Simulation summary

Compound; Symmetry; Method; Auxiliary-field QMC cohesive energy E_coh [eV per atom]; Relative correlation contribution to the cohesive energy [%]
trigonal SrMg5P4; P-3m1, no. 164; AFQMC on cohesion (with the RPA's size correction); 3.262; 39
spinel CdAl2O4; Fd-3m, no. 227; AFQMC on cohesion (with the RPA's size correction); 5.52; 34
LiBO2; I-42d; AFQMC on cohesion (with the RPA's size correction); 5.918; 28
KYO2; R-3m; AFQMC on cohesion (with the RPA's size correction); 5.728; 32